DFT results

crystal  symmetry  functional  cell volume per atom [Å^3/atom]
ordered Rb0.5Na0.5TlSi  P4mm, tetragonal  GGA-PBEsol  28.9